crystal & case & functional & remark & relaxation volume [Å3] & slope of the defect formation energy versus biaxial strain in the (111) plane (tensile positive) [meV/%] & strain derivative of the defect formation energy under uniaxial tension along [100] [meV/%] \\
\hline
fcc copper & substitutional Pd impurity (Pd_Cu) & PBEsol & this method missed its lab check & 3.8 & -51 & -7 \\